Simulation summary

HSEsol predicts that γ-lead tetragermanate (+1.2% [100] uniaxial strain) has a calculated band gap of 5.2 eV.